Computed values

We ran PBE0-D3(BJ)//ωB97X-D3(BJ) on the gas-phase dissociative ionization e⁻ + Hdmpd → (CH3)2CCHCCH2⁺ + CH3 + 2 e⁻ (parent molecule: 2,4-dimethyl-1,3-pentadiene) and found that its minimum energy thermochemically required for the reaction at 0 K is 10.15 eV.